Q: What does ωB97M-V/SMD//B3LYP-D4 with 12 explicit outer waters plus a DLPNO-CCSD(T) correction found without them give for the aqueous equilibrium [Y(C3H2O4)(H2O)5]⁺ ⇌ [Y(C3H2O4)(OH)(H2O)4] + H⁺ (ligand, in any protonation state: malonate) (remark: the same calculation in ωB97M-V/SMD missed its lab check; the method's mean absolute error on like measurements is 1.9 log units)?
A: The acid dissociation constant (pKa) at 25 °C is 10.4.

Q: What does rev-vdW-DF2 give for I adatom on Rh(111) with 1.9 MeCp per nm² preadsorbed (periodic surface cell of 1.57 square nanometres)?
A: The minimum bond length from adsorbed-species iodine to surface rhodium is 2.70 angstrom.

Q: What does r2SCAN ΔSCF on r2SCAN+rVV10 geometries give for an S atom (bonded to 4 W of the surface) of reacted COS (split into CO (on W) and S (on W)) on bare W(110) (coverage 0.88 per nm²) (remark: its lab check passed, but had no case like this; other products may be lower)?
A: The BE(S 2p3/2) relative to the Fermi edge with single-line experimental calibration is 161.86 eV.

Q: What does PBEsol ΔSCF on r2SCAN+rVV10 geometries give for a C atom (bonded to H, 2 C and Co, and to Ru of the surface) of intact adsorbed CoCp2 on pristine RuAl (110) facet (adsorbate coverage of 1.00 per nm²) (remark: not checked against measurements; partly dissociated, with a bond stretched by over 18%; may be in another magnetic state; at best metastable, as a reacted form is lower)?
A: The work-function-corrected C 1s binding energy shift vs. C with 4 bonded H neighbours in CH$_4$ vapour (Φ of the adsorbate-free surface added) is -1.72 eV.

Q: What does PBEsol on HSE06 geometries give for F on O's site next to P on Si's site in ZrSiO4 (space group I41/amd) (charge -1, spin 1/2, about C1 symmetry, nucleus: O with 1 Si at 1.62 Å and 2 Zr at 2.12 to 2.33 Å, 2.33 Å from the atom with the most spin) (remark: this charge is never the stable one)?
A: The ¹⁷O A$_{iso}$ is -6.71 MHz, the ¹⁷O dipolar hyperfine coupling T (A∥ = a$_{iso}$ + 2T) is -0.70 MHz, the ¹⁷O quadrupole coupling constant is -2.59 MHz and the N↑ − N↓ in the atom's Voronoi cell is 0.011 electrons.

Q: What does binary-encounter-Bethe (BEB) theory on G0W0 levels//ωB97X-D3(BJ) give for gaseous GaCpCl2 (name: dichloro(cyclopentadienyl)gallium) (remark: not checked against measurements)?
A: The total electron impact ionisation cross-section at 70 eV is 21.1 Å², the total electron impact ionisation cross-section at 100 eV is 20.4 Å², the total electron impact ionisation cross-section at 200 eV is 16.2 Å², the total electron impact ionisation cross-section at 500 eV is 9.68 Å² and the total electron impact ionisation cross-section at 1000 eV is 5.95 Å².

Task: estimate the ωB97M-V/SMD//B3LYP-D4 with 12 explicit outer waters and a learned potential's vibrations result for the aqueous conversion of [La(C2H3O2)2(H2O)5]⁺ (capped square antiprismatic, singlet, ligand bound by 4 carboxyl O) to [La(C2H3O2)2(H2O)6]⁺ (capped square antiprismatic, singlet, ligand bound by 3 carboxyl O) (balanced by liquid water; ligand, in any protonation state: acetate) (remark: not checked against measurements; unsure by about 10 kJ/mol).
Answer: ΔG⦵ at 25 °C 0.0 kJ/mol

Task: estimate the HSE06 on r2SCAN geometries result for an O atom (of a hydroxyl; neighbours In at 2.08 Å (which has 4 O), In at 2.31 Å (5 O); H at 0.968 Å; 0.97 Å from the defect) at interstitial H (charge -1; as a hydroxyl; nearest metals In at 2.7 Å, In at 2.8 Å, In at 2.9 Å, In at 3.2 Å and In at 3.7 Å) in In$_2$O$_3$ with an amorphous structure (remark: such values missed their lab check; a learned potential made the glass; metals trap two of the electrons, and in HSE06 such forms are almost never as stable as charge +1).
Answer: ¹⁷O quadrupolar coupling constant C_Q -6.35 MHz and quadrupolar asymmetry parameter η$_Q$ 0.62